Relaxed structures from a DFT study of Au on Ge's site at the Lomer edge dislocation in Ge (Fd-3m)

They can include metastable forms and reference structures, such as a clean host or a free molecule. Learned potentials proposed many of the starting structures, and made any amorphous part.

The defect in the dipole's cell (AuGe559, charge +1), relaxed in r2SCAN:
560
Lattice="19.962 -20.1924 -2.0262 19.9653 20.1924 1.9898 0 0 16.0607" pbc="T T T"
Ge 20.05 -18.037 -0.015
Ge 18.17 -16.552 -0.017
Ge 22.154 -16.592 -0.02
Ge 20.495 -12.268 -0.018
Ge 24.504 -12.267 -0.022
Ge 16.595 -12.207 -0.014
Ge 12.661 -12.091 -0.013
Ge 14.665 -10.767 -0.016
Ge 18.568 -10.786 -0.017
Ge 22.503 -10.815 -0.021
Ge 26.571 -10.842 -0.024
Ge 8.645 -6.779 -0.008
Ge 12.641 -6.779 -0.013
Ge 16.523 -6.607 -0.016
Ge 20.404 -6.471 -0.021
Ge 24.441 -6.434 -0.023
Ge 28.575 -6.302 -0.025
Ge 32.673 -6.319 -0.028
Ge 10.643 -5.482 -0.01
Ge 6.78 -5.272 -0.006
Ge 14.508 -5.271 -0.014
Ge 18.358 -5.049 -0.019
Ge 22.35 -5.01 -0.021
Ge 34.825 -4.959 -0.029
Ge 26.418 -4.943 -0.024
Ge 30.638 -4.784 -0.027
Ge 9.396 -1.318 -0.009
Ge 11.888 -1.318 -0.011
Ge 5.639 -0.826 -0.002
Ge 15.642 -0.823 -0.016
Ge 1.611 -0.749 0.001
Ge 19.67 -0.736 -0.018
Ge 27.891 -0.656 -0.034
Ge 37.503 -0.695 -0.032
Ge 23.701 -0.585 0.007
Ge 33.401 -0.561 -0.029
Ge 25.025 2.169 1.928
Ge 26.782 3.811 1.937
Ge 19.685 -19.445 1.992
Ge 22.337 -15.157 1.988
Ge 18.358 -15.133 1.991
Ge 20.396 -13.697 1.989
Ge 24.425 -13.736 1.985
Ge 16.523 -13.579 1.993
Ge 10.641 -9.437 1.996
Ge 14.667 -9.426 1.992
Ge 18.57 -9.389 1.99
Ge 22.507 -9.359 1.985
Ge 26.576 -9.336 1.983
Ge 30.612 -9.335 1.981
Ge 8.629 -8.111 2
Ge 12.657 -8.112 1.994
Ge 16.593 -7.978 1.991
Ge 20.498 -7.905 1.986
Ge 24.508 -7.908 1.982
Ge 28.59 -7.822 1.982
Ge 10.643 -4.181 1.997
Ge 6.869 -3.911 2.001
Ge 14.416 -3.911 1.995
Ge 18.169 -3.633 1.986
Ge 22.167 -3.554 1.968
Ge 26.319 -3.475 1.981
Ge 34.962 -3.497 1.979
Ge 30.654 -3.274 2.002
Ge 8.871 -2.606 1.999
Ge 12.416 -2.605 1.997
Ge 5.194 -2.223 2.006
Ge 16.091 -2.219 1.992
Ge 20.046 -2.139 1.989
Ge 24.119 -2.069 1.985
Ge 37.155 -2.113 1.975
Ge 28.341 -2.004 1.973
Ge 32.993 -1.978 1.98
Ge 8.274 1.969 2.002
Ge 13.003 1.969 1.995
Ge 4.107 2.11 2.007
Ge 17.164 2.116 1.993
Ge 21.171 2.186 1.997
Ge 36.061 2.219 1.976
Ge 28.828 2.562 1.95
Ge 32.381 2.606 1.98
Ge 10.637 3.241 1.999
Ge 6.303 3.495 2.002
Ge 14.97 3.497 1.996
Ge 19.07 3.614 1.996
Ge 23.047 3.676 2.002
Ge 34.384 3.907 1.98
Ge 30.586 4.158 1.971
Ge 8.62 7.83 2.001
Ge 12.668 7.827 1.998
Ge 16.745 7.921 1.995
Ge 20.75 7.926 1.989
Ge 24.659 7.976 1.979
Ge 28.589 8.093 1.98
Ge 10.645 9.337 2
Ge 14.68 9.344 1.997
Ge 18.743 9.375 1.994
Ge 22.686 9.395 1.987
Ge 26.587 9.419 1.984
Ge 30.606 9.417 1.979
Ge 24.734 13.578 1.985
Ge 16.832 13.739 1.996
Ge 20.861 13.698 1.992
Ge 22.898 15.132 1.99
Ge 18.921 15.157 1.994
Ge 20.05 -18.036 4
Ge 18.171 -16.55 3.998
Ge 22.153 -16.591 3.996
Ge 20.494 -12.268 3.996
Ge 24.503 -12.267 3.993
Ge 16.595 -12.207 4.001
Ge 12.659 -12.093 3.999
Ge 14.664 -10.768 3.998
Ge 18.567 -10.786 3.997
Ge 22.503 -10.814 3.993
Ge 26.57 -10.842 3.991
Ge 8.646 -6.78 4.007
Ge 12.638 -6.783 4.004
Ge 16.522 -6.608 3.999
Ge 20.406 -6.468 3.985
Ge 24.437 -6.439 3.988
Ge 28.57 -6.305 3.991
Ge 32.676 -6.324 3.996
Ge 10.644 -5.482 4.005
Ge 6.78 -5.272 4.009
Ge 14.507 -5.273 4.003
Ge 18.358 -5.048 3.996
Ge 22.355 -5.005 3.985
Ge 34.823 -4.958 3.986
Ge 26.412 -4.948 3.988
Ge 30.638 -4.798 3.998
Ge 9.396 -1.317 4.006
Ge 11.887 -1.317 4.005
Ge 5.638 -0.825 4.013
Ge 15.643 -0.823 3.999
Ge 1.608 -0.748 4.017
Ge 19.681 -0.737 3.998
Ge 23.731 -0.683 4.006
Ge 37.497 -0.693 3.983
Ge 27.849 -0.57 3.96
Ge 33.392 -0.554 3.985
Ge 7.865 0.552 4.01
Ge 13.416 0.554 4.002
Ge 3.762 0.692 4.015
Ge 17.519 0.697 3.998
Ge 21.567 0.757 3.991
Ge 25.612 0.827 3.964
Ge 35.619 0.822 3.983
Ge 29.365 1.309 3.979
Ge 31.858 1.312 3.985
Ge 10.64 4.777 4.007
Ge 6.435 4.958 4.01
Ge 14.845 4.958 4.004
Ge 18.901 5.042 4.002
Ge 22.867 5.082 4.008
Ge 26.721 5.218 3.96
Ge 34.477 5.27 3.986
Ge 30.606 5.465 3.978
Ge 8.591 6.311 4.008
Ge 12.69 6.309 4.006
Ge 16.815 6.457 4.005
Ge 20.834 6.51 4.003
Ge 24.732 6.597 3.984
Ge 28.591 6.738 3.971
Ge 32.603 6.767 3.98
Ge 14.686 10.845 4.006
Ge 18.75 10.825 4.002
Ge 22.689 10.791 3.993
Ge 26.588 10.761 3.989
Ge 24.662 12.207 3.994
Ge 16.751 12.275 4.004
Ge 20.761 12.272 3.999
Ge 12.678 12.361 4.007
Ge 23.087 16.549 3.999
Ge 19.107 16.591 4.002
Ge 21.209 18.036 3.998
Ge 19.685 -19.445 6.007
Ge 22.337 -15.156 6.004
Ge 18.359 -15.132 6.007
Ge 20.397 -13.695 6.004
Ge 24.425 -13.735 6.001
Ge 16.524 -13.577 6.009
Ge 10.633 -9.45 6.012
Ge 14.665 -9.429 6.007
Ge 18.57 -9.386 6.002
Ge 22.505 -9.359 6
Ge 26.574 -9.338 5.998
Ge 30.611 -9.335 5.997
Ge 8.63 -8.112 6.014
Ge 12.652 -8.12 6.009
Ge 16.591 -7.978 6.006
Ge 20.5 -7.901 5.998
Ge 24.506 -7.909 5.999
Ge 28.587 -7.824 5.998
Ge 10.642 -4.18 6.012
Ge 6.869 -3.911 6.016
Ge 14.417 -3.91 6.01
Ge 18.17 -3.634 6.003
Ge 22.157 -3.589 6.001
Ge 26.279 -3.491 5.998
Ge 34.953 -3.495 5.994
Ge 30.619 -3.246 5.993
Ge 8.87 -2.605 6.013
Ge 12.415 -2.606 6.012
Ge 5.193 -2.222 6.021
Ge 16.092 -2.22 6.006
Ge 20.049 -2.147 6.004
Ge 24.078 -2.109 6.009
Ge 37.149 -2.111 5.99
Ge 28.248 -1.967 5.989
Ge 32.982 -1.97 5.993
Ge 8.274 1.969 6.018
Ge 13.008 1.969 6.01
Ge 4.107 2.111 6.022
Ge 17.177 2.112 6.006
Ge 21.198 2.158 6.002
Ge 25.144 2.223 5.991
Ge 36.063 2.22 5.991
Ge 28.836 2.595 5.988
Ge 32.382 2.601 5.994
Ge 10.64 3.24 6.014
Ge 6.303 3.495 6.018
Ge 14.978 3.494 6.011
Ge 19.092 3.602 6.006
Ge 23.074 3.646 6
Ge 26.83 3.894 5.993
Ge 34.385 3.907 5.992
Ge 30.606 4.172 5.991
Ge 8.62 7.83 6.016
Ge 12.668 7.827 6.014
Ge 16.746 7.921 6.012
Ge 20.749 7.929 6.008
Ge 24.663 7.974 5.994
Ge 28.582 8.08 5.985
Ge 10.645 9.337 6.015
Ge 14.68 9.344 6.014
Ge 18.742 9.378 6.012
Ge 22.688 9.393 6
Ge 26.589 9.418 5.996
Ge 30.601 9.408 5.986
Ge 24.735 13.577 6.001
Ge 16.831 13.74 6.012
Ge 20.861 13.698 6.008
Ge 22.899 15.132 6.006
Ge 18.921 15.158 6.009
Ge 20.051 -18.036 8.015
Ge 22.154 -16.591 8.011
Ge 18.172 -16.55 8.013
Ge 20.494 -12.266 8.013
Ge 24.502 -12.266 8.008
Ge 16.598 -12.202 8.016
Ge 12.661 -12.094 8.021
Ge 14.665 -10.766 8.017
Ge 18.572 -10.778 8.014
Ge 22.502 -10.812 8.01
Ge 26.569 -10.842 8.007
Ge 8.645 -6.781 8.023
Ge 12.637 -6.784 8.016
Ge 16.522 -6.608 8.015
Ge 20.399 -6.48 8.011
Ge 24.433 -6.444 8.008
Ge 28.565 -6.305 8.006
Ge 32.665 -6.311 8.002
Ge 10.642 -5.483 8.019
Ge 6.779 -5.273 8.023
Ge 14.505 -5.274 8.015
Ge 18.357 -5.05 8.012
Ge 22.342 -5.025 8.012
Ge 26.407 -4.951 8.008
Ge 34.819 -4.956 8.001
Ge 30.616 -4.775 8.003
Ge 9.396 -1.317 8.021
Ge 11.889 -1.317 8.02
Ge 5.639 -0.825 8.028
Ge 15.647 -0.823 8.014
Ge 1.608 -0.748 8.031
Ge 19.685 -0.742 8.012
Ge 23.731 -0.685 8.01
Ge 37.496 -0.693 7.998
Ge 27.839 -0.557 8.004
Ge 33.391 -0.554 8.001
Ge 7.865 0.552 8.025
Ge 13.418 0.553 8.017
Ge 3.762 0.692 8.03
Ge 17.525 0.694 8.014
Ge 21.57 0.754 8.012
Ge 25.612 0.821 8.005
Ge 35.619 0.823 7.999
Ge 29.366 1.314 8
Ge 31.859 1.315 8.003
Ge 10.642 4.776 8.022
Ge 6.435 4.959 8.025
Ge 14.849 4.957 8.018
Ge 18.911 5.034 8.013
Ge 22.887 5.064 8.006
Ge 26.743 5.263 8.002
Ge 34.478 5.269 8.001
Ge 30.613 5.471 8.001
Ge 8.591 6.31 8.024
Ge 12.692 6.307 8.02
Ge 16.822 6.451 8.017
Ge 20.849 6.497 8.011
Ge 24.733 6.605 8.007
Ge 28.612 6.765 8.005
Ge 32.609 6.772 7.999
Ge 14.687 10.843 8.023
Ge 18.748 10.828 8.017
Ge 22.692 10.787 8.009
Ge 26.59 10.758 8.006
Ge 24.663 12.205 8.008
Ge 16.749 12.277 8.019
Ge 20.763 12.27 8.013
Ge 12.679 12.357 8.026
Ge 23.086 16.549 8.013
Ge 19.103 16.592 8.017
Ge 21.207 18.036 8.013
Ge 19.686 -19.446 10.022
Ge 22.337 -15.156 10.019
Ge 18.359 -15.132 10.022
Ge 20.397 -13.696 10.02
Ge 24.425 -13.735 10.016
Ge 16.525 -13.575 10.022
Ge 10.642 -9.437 10.031
Ge 14.668 -9.425 10.025
Ge 18.572 -9.384 10.027
Ge 22.506 -9.358 10.019
Ge 26.574 -9.337 10.015
Ge 30.611 -9.335 10.01
Ge 8.629 -8.111 10.03
Ge 12.657 -8.111 10.026
Ge 16.593 -7.976 10.024
Ge 20.502 -7.898 10.028
Ge 24.507 -7.907 10.019
Ge 28.587 -7.823 10.014
Ge 10.643 -4.181 10.027
Ge 6.87 -3.912 10.03
Ge 14.418 -3.911 10.023
Ge 18.172 -3.633 10.019
Ge 22.161 -3.584 10.018
Ge 26.28 -3.487 10.015
Ge 34.954 -3.495 10.009
Ge 30.621 -3.245 10.013
Ge 8.871 -2.606 10.028
Ge 12.416 -2.606 10.027
Ge 5.193 -2.223 10.035
Ge 16.093 -2.22 10.021
Ge 20.051 -2.146 10.022
Ge 24.082 -2.103 10.019
Ge 37.15 -2.111 10.005
Ge 28.25 -1.964 10.02
Ge 32.983 -1.97 10.009
Ge 8.274 1.969 10.033
Ge 13.009 1.969 10.024
Ge 4.107 2.11 10.037
Ge 17.179 2.113 10.02
Ge 21.201 2.161 10.019
Ge 25.15 2.228 10.01
Ge 36.064 2.221 10.007
Ge 28.838 2.595 10.012
Ge 32.384 2.601 10.014
Ge 10.64 3.24 10.029
Ge 6.303 3.495 10.033
Ge 14.979 3.494 10.025
Ge 19.094 3.603 10.023
Ge 23.08 3.648 10.017
Ge 26.836 3.899 10.017
Ge 34.386 3.907 10.008
Ge 30.608 4.172 10.011
Ge 8.619 7.83 10.031
Ge 12.668 7.826 10.028
Ge 16.749 7.918 10.023
Ge 20.75 7.928 10.013
Ge 24.663 7.975 10.017
Ge 28.585 8.083 10.022
Ge 10.644 9.336 10.03
Ge 14.683 9.338 10.025
Ge 18.744 9.376 10.02
Ge 22.688 9.393 10.018
Ge 26.59 9.419 10.016
Ge 30.605 9.412 10.017
Ge 24.735 13.577 10.015
Ge 16.828 13.741 10.027
Ge 20.861 13.698 10.022
Ge 22.898 15.131 10.019
Ge 18.919 15.158 10.023
Ge 20.051 -18.037 12.03
Ge 18.171 -16.551 12.029
Ge 22.154 -16.591 12.026
Ge 20.495 -12.267 12.028
Ge 24.503 -12.267 12.024
Ge 16.595 -12.207 12.032
Ge 12.661 -12.091 12.035
Ge 14.665 -10.766 12.031
Ge 18.567 -10.786 12.03
Ge 22.503 -10.814 12.026
Ge 26.571 -10.842 12.023
Ge 8.646 -6.78 12.038
Ge 12.642 -6.778 12.033
Ge 16.525 -6.605 12.032
Ge 20.412 -6.461 12.039
Ge 24.439 -6.436 12.028
Ge 28.571 -6.303 12.021
Ge 32.678 -6.326 12.008
Ge 10.643 -5.482 12.035
Ge 6.78 -5.272 12.038
Ge 14.509 -5.27 12.032
Ge 18.36 -5.047 12.029
Ge 22.361 -4.995 12.041
Ge 34.824 -4.959 12.014
Ge 26.412 -4.944 12.027
Ge 30.64 -4.798 12.008
Ge 9.397 -1.317 12.036
Ge 11.889 -1.318 12.034
Ge 5.639 -0.826 12.043
Ge 15.646 -0.823 12.027
Ge 1.609 -0.749 12.046
Ge 19.686 -0.732 12.026
Ge 23.744 -0.667 12.018
Ge 37.499 -0.693 12.013
Ge 27.847 -0.566 12.045
Ge 33.395 -0.554 12.017
Ge 7.865 0.552 12.04
Ge 13.418 0.553 12.032
Ge 3.762 0.691 12.045
Ge 17.522 0.697 12.029
Ge 21.573 0.762 12.034
Ge 35.621 0.822 12.013
Ge 29.369 1.309 12.022
Ge 31.861 1.314 12.022
Ge 10.641 4.776 12.036
Ge 6.435 4.959 12.04
Ge 14.846 4.958 12.031
Ge 18.903 5.043 12.025
Ge 22.872 5.082 12.007
Ge 26.731 5.231 12.041
Ge 34.48 5.271 12.015
Ge 30.609 5.465 12.025
Ge 8.591 6.31 12.039
Ge 12.69 6.308 12.035
Ge 16.816 6.455 12.03
Ge 20.839 6.508 12.02
Ge 24.736 6.6 12.029
Ge 28.601 6.747 12.036
Ge 32.605 6.769 12.019
Ge 14.688 10.841 12.03
Ge 18.75 10.824 12.03
Ge 22.69 10.79 12.025
Ge 26.589 10.76 12.024
Ge 24.662 12.207 12.023
Ge 16.751 12.273 12.032
Ge 20.761 12.271 12.028
Ge 12.68 12.356 12.03
Ge 23.087 16.548 12.028
Ge 19.104 16.591 12.032
Ge 21.207 18.035 12.028
Ge 25.622 0.85 12.052
Ge 19.689 -19.446 14.037
Ge 22.337 -15.157 14.034
Ge 18.359 -15.133 14.037
Ge 20.397 -13.697 14.034
Ge 24.426 -13.735 14.031
Ge 16.523 -13.579 14.039
Ge 10.642 -9.436 14.044
Ge 14.667 -9.425 14.039
Ge 18.57 -9.389 14.037
Ge 22.507 -9.359 14.033
Ge 26.576 -9.336 14.03
Ge 30.612 -9.335 14.026
Ge 8.629 -8.111 14.046
Ge 12.657 -8.111 14.04
Ge 16.592 -7.978 14.038
Ge 20.499 -7.905 14.036
Ge 24.508 -7.907 14.033
Ge 28.59 -7.822 14.029
Ge 10.645 -4.18 14.043
Ge 6.871 -3.911 14.046
Ge 14.42 -3.908 14.04
Ge 18.174 -3.629 14.036
Ge 26.323 -3.469 14.033
Ge 34.964 -3.498 14.023
Ge 30.661 -3.275 14.004
Ge 8.871 -2.606 14.043
Ge 12.417 -2.606 14.042
Ge 16.095 -2.217 14.037
Ge 20.051 -2.135 14.037
Ge 37.156 -2.112 14.02
Ge 28.349 -2.005 14.028
Ge 32.997 -1.978 14.021
Ge 8.274 1.968 14.048
Ge 13.005 1.969 14.039
Ge 17.168 2.116 14.035
Ge 21.186 2.193 14.025
Ge 36.064 2.218 14.023
Ge 28.835 2.569 14.046
Ge 32.389 2.606 14.028
Ge 10.638 3.24 14.044
Ge 6.303 3.495 14.048
Ge 14.972 3.497 14.04
Ge 19.076 3.613 14.033
Ge 23.074 3.672 14.012
Ge 34.39 3.91 14.02
Ge 30.596 4.16 14.031
Ge 8.62 7.83 14.046
Ge 12.668 7.827 14.042
Ge 16.746 7.921 14.038
Ge 20.75 7.925 14.032
Ge 24.66 7.975 14.033
Ge 28.589 8.093 14.032
Ge 10.645 9.336 14.044
Ge 14.68 9.343 14.041
Ge 18.744 9.375 14.038
Ge 22.687 9.394 14.032
Ge 26.587 9.419 14.032
Ge 30.606 9.417 14.027
Ge 24.735 13.577 14.031
Ge 16.832 13.738 14.04
Ge 20.862 13.697 14.037
Ge 22.898 15.131 14.035
Ge 18.921 15.157 14.038
Ge 22.183 -3.537 14.059
Ge 5.194 -2.223 14.051
Ge 24.135 -2.04 14.053
Ge 4.108 2.11 14.052
Ge 25.067 2.186 14.094
Ge 26.804 3.838 14.061
Ge 13.414 0.554 16.047
Ge 17.512 0.703 16.045
Ge 21.533 0.797 16.043
Ge 35.624 0.818 16.029
Ge 29.391 1.244 16.029
Ge 31.881 1.313 16.033
Ge 14.845 4.959 16.048
Ge 18.901 5.042 16.043
Ge 22.87 5.068 16.033
Ge 26.735 5.246 16.035
Ge 34.478 5.267 16.032
Ge 30.61 5.47 16.033
Ge 16.815 6.457 16.047
Ge 20.841 6.503 16.042
Ge 24.727 6.597 16.038
Ge 28.604 6.756 16.037
Ge 32.607 6.769 16.031
Ge 14.686 10.844 16.049
Ge 18.75 10.824 16.046
Ge 22.689 10.789 16.039
Ge 26.588 10.762 16.038
Ge 24.661 12.207 16.039
Ge 16.751 12.274 16.048
Ge 20.761 12.271 16.044
Ge 12.678 12.36 16.05
Ge 23.088 16.548 16.044
Ge 19.109 16.59 16.047
Ge 21.209 18.036 16.044
Ge 7.866 0.551 16.056
Ge 3.763 0.692 16.06
Au 25.81 0.727 16.05
Ge 10.64 4.776 16.051
Ge 6.435 4.958 16.056
Ge 8.591 6.31 16.054
Ge 12.689 6.309 16.05
